r2SCAN+rVV10 predicts that monoclinic CeSrBr6 (No. 12) has a cell volume per atom of 36.2 Å³/atom.